According to rev-vdW-DF2, the reaction Ir(MeCp)(cod)* → Ir(cyclo[C(CH2)CHCHCHCH])(cod)* + H* on Ir(211) precovered with 7.7 O per nm² (1.82 nm² cell, cod: 1,5-cyclooctadiene) (remark: this method missed its lab check on clean surfaces' barriers) has a saddle-point energy with respect to the gaseous reactant of -1.29 eV.
According to r²SCAN+rVV10//rev-vdW-DF2, the reaction HCOOH* → COOH* + H* on Mo(110) with 1.1 toluene per nm² preadsorbed (1.75 nm² cell) (remark: the same calculation in rev-vdW-DF2 missed its lab check on clean surfaces' barriers; the barrier may be too high, as the path starts above the reactants' lowest state; any barrier to entering the layer is left out) has a saddle-point energy with respect to the gaseous reactant of -1.57 eV.
According to RPBE//rev-vdW-DF2, the reaction Rh(MeCp)(chd)* → Rh(chd)* + (MeCp)* on Rh(111) precovered with 1.3 (MeCp) per nm² (1.57 nm² cell, chd: 1,3-cyclohexadiene) (remark: any barrier to entering the layer is left out; the saddle is mainly another motion than the bond's breaking) has a saddle-point energy with respect to the gaseous reactant of 1.86 eV.
According to rev-vdW-DF2, the reaction Ni(Me-amd)2* → Ni(CH3NC(CH3)NCH2)(Me-amd)* + H* on Al/Ni-terminated NiAl(110) precovered with 2.4 Me-amd per nm² (1.64 nm² cell, Me-amd: N,N'-dimethylacetamidinate) (remark: this method missed its lab check on clean surfaces' barriers; any barrier to entering the layer is left out) has a saddle-point energy with respect to the gaseous reactant of -0.49 eV.
According to RPBE//rev-vdW-DF2, the reaction Al(CH3)2Cl* → Al(CH3)2* + Cl* on Al-terminated RuAl(100) precovered with 2.5 Me-amd per nm² (1.61 nm² cell, Me-amd: N,N'-dimethylacetamidinate) (remark: the saddle has no imaginary mode on a rigid slab; the layer rearranges into a higher form than its reference, and a lower one may exist; any barrier to entering the layer is left out) has a saddle-point energy with respect to the gaseous reactant of 1.01 eV.
At the RPBE//rev-vdW-DF2 level, the reaction Ru(EtCp)2* → Ru(cyclo[C(CH2CH3)CCHCHCH])(EtCp)* + H* on Ru(10-15) precovered with 5.9 NH per nm² (1.69 nm² cell) (remark: the layer rearranges into a higher form than its reference, and a lower one may exist; the search may have missed a lower arrangement of the layer; the barrier may be too low, as DFT didn't follow the whole path) shows a saddle-point energy with respect to the gaseous reactant of 2.14 eV and a TS energy shift, covered minus clean surface, gas-referenced of 1.83 eV.
At the r²SCAN+rVV10//rev-vdW-DF2 level, CoH(PF3)4* → CoH(PF3)3* + PF3* on CH3-precovered (5.1 nm⁻²) Co/Si-terminated CoSi(100) (1.56 nm² cell) (remark: the same calculation in rev-vdW-DF2 missed its lab check on clean surfaces' barriers; only an estimate, as no saddle converged; the slab's lower magnetic state isn't used) shows a saddle-point energy with respect to the gaseous reactant of 1.04 eV.
At the r²SCAN+rVV10//rev-vdW-DF2 level, the reaction HCl* → Cl* + H* on Ni-terminated δ-Ni2Si(100) (axes b < a < c) precovered with 2.9 PF3 per nm² (1.05 nm² cell) (remark: the same calculation in rev-vdW-DF2 missed its lab check on clean surfaces' barriers; any barrier to entering the layer is left out) shows a saddle-point energy with respect to the gaseous reactant of -0.58 eV.
At the rev-vdW-DF2 level, the reaction Ti(N(CH3)2)2Cl2* → Ti(N(CH3)2)2Cl* + Cl* on Al-terminated Al3Ti(110) precovered with 17.1 H per nm² (1.4 nm² cell) (remark: this method missed its lab check on clean surfaces' barriers; the barrier may be far too high, as the path may not begin at the reactant's lowest pose; the layer rearranges into a higher form than its reference, and a lower one may exist; the search may have missed a lower arrangement of the layer; any barrier to entering the layer is left out) shows a saddle-point energy with respect to the gaseous reactant of -0.77 eV.
At the r²SCAN+rVV10//rev-vdW-DF2 level, the reaction AlCl3* → AlCl2* + Cl* on Al/Rh-terminated RhAl(110) precovered with 11.9 F per nm² (1.01 nm² cell) (remark: the same calculation in rev-vdW-DF2 missed its lab check on clean surfaces' barriers; the surface itself rearranges; counts from the reactant's rearranged layer; may include a further rebuilding of the surface; any barrier to entering the layer is left out) shows a saddle-point energy with respect to the gaseous reactant of -1.96 eV.
At the rev-vdW-DF2 level, SiH3N(CH3)2* → SiH2N(CH3)2* + H* on F-precovered, Si-terminated Mo3Si(110) (14.8 F/nm²) (1.35 nm² cell) (remark: this method missed its lab check on clean surfaces' barriers; the surface itself rearranges; counts from the reactant's rearranged layer; the top may be too high, as its layer is in a higher form than the reactant's; may include a further rebuilding of the surface; any barrier to entering the layer is left out; the saddle is mainly another motion than the bond's breaking) shows a saddle-point energy with respect to the gaseous reactant of 0.21 eV.
At the RPBE//rev-vdW-DF2 level, dissociation of adsorbed cyclo[CH2CH2CH2CH2CH2] into adsorbed cyclo[CH2CH2CH2CH2CH] and adsorbed H on the Mo/Si-terminated tetragonal MoSi2(110) slab shows a saddle-point energy with respect to the gaseous reactant of 1.47 eV.
According to rev-vdW-DF2, SiH2I2(ads) → SiHI2(ads) + H(ads) on Si-terminated PtSi(011), axes b < a < c, at an F precoverage of 10.1 nm⁻² (1.58 nm² cell) (remark: this method missed its lab check on clean surfaces' barriers; the layer has a lower arrangement that the search missed; the surface itself rearranges; counts from the reactant's rearranged layer; the top may be too high, as its layer is in a higher form than the reactant's; may include a further rebuilding of the surface; any barrier to entering the layer is left out) has a saddle-point energy with respect to the gaseous reactant of -0.10 eV.
At the rev-vdW-DF2 level, the reaction Cu(hfac)(cod)* → Cu(CF3C(O)CC(CF3)O)(cod)* + H* on Al-terminated θ-CuAl2(001) precovered with 21.9 Cu per nm² (1.83 nm² cell, cod: 1,5-cyclooctadiene, hfac: hexafluoroacetylacetonate) (remark: this method missed its lab check on clean surfaces' barriers; the barrier may be far too high, as the path may not begin at the reactant's lowest pose; counts from the reactant's rearranged layer; the top may be too high, as its layer is in a higher form than the reactant's; the layer is metastable) shows a saddle-point energy with respect to the gaseous reactant of -0.68 eV.
According to RPBE//rev-vdW-DF2, the reaction cyclo[CH2CH2CH2CH2CH2]* → cyclo[CH2CH2CH2CH2CH]* + H* on Sc/Si-terminated ScSi(010) (axes c < a < b) has a saddle-point energy with respect to the gaseous reactant of 1.43 eV.
According to rev-vdW-DF2, the reaction Co(Me-amd)2* → Co(CH3NC(CH2)NCH3)(Me-amd)* + H* on Si-terminated CoSi2(111) precovered with 8.1 Cl per nm² (1.49 nm² cell, Me-amd: N,N'-dimethylacetamidinate) (remark: this method missed its lab check on clean surfaces' barriers; the surface itself rearranges) has a saddle-point energy with respect to the gaseous reactant of 0.76 eV.
At the RPBE//rev-vdW-DF2 level, the reaction [CH3][N]1[SiH]2[N]([CH3])[C]12[CH3]* → cyclo[C(CH3)N(CH3)SiHN(CH3)]* on Ni/Si-terminated NiSi(010) (axes b < a < c) (remark: it probably has a faster way to split; an earlier saddle may be higher; further bonds break past the saddle; the top lies below the separated reactants or products) shows a saddle-point energy with respect to the gaseous reactant of -1.54 eV.
According to rev-vdW-DF2, the reaction SiH2Cl2* → SiHCl2* + H* on Si-terminated C54-TiSi2(111) precovered with 5.9 I per nm² (1.36 nm² cell) (remark: this method missed its lab check on clean surfaces' barriers; the layer has a lower arrangement that the search missed; the surface itself rearranges; counts from the reactant's rearranged layer; the top may be too high, as its layer is in a higher form than the reactant's) has a saddle-point energy with respect to the gaseous reactant of 0.78 eV.